Calculated properties

At the DFT-r2SCAN level, Hf₃MgN₄ (Pm3̄m) (face: (5 1 1)) shows a mean surface energy of the equilibrium morphology of 1.61 J m-2, a largest {hkl} Wulff area fraction of 100 %, an equilibrium morphology flatness of 1, an elongation of the equilibrium crystal shape of 1, a degree of sphericity of the equilibrium crystal habit of 0.81 and a formation energy of a 5 nm nanoparticle of -1.657 eV/atom.